[r2SCAN+rVV10] initially clean rutile TiO₂(110) with 2.6 adsorbed HCl molecules per nm², 1.15 nm² surface cell (remark: from a provisional projection; sensitive to the slab's thickness): mean Cl-Ti ICOHP (added Cl bonded to 1 Ti) = -4.27 eV, mean Cl-Ti bond order ICOBI (added Cl bonded to 1 Ti) = 0.87